Simulation summary

r2SCAN gives an O atom (bonded to 1 In, 2 Ga and 1 Zn; 2.92 Å from the defect) at an O vacancy holding two H (charge 0; as two H on metals; the missing O was bonded to 1 In, 1 Ga and 1 Zn; nearest metals Ga at 1.9 Å, Zn at 2.3 Å, In at 2.5 Å, Ga at 2.8 Å and Ga at 3.1 Å) in am-InGaZnO4 (remark: such values missed their lab check; a learned potential made the glass; includes a lasting rearrangement of the glass; the sign means little, as η is near 1) a quadrupole coupling C_Q of ¹⁷O of 3.36 MHz and a field-gradient asymmetry η of 0.90.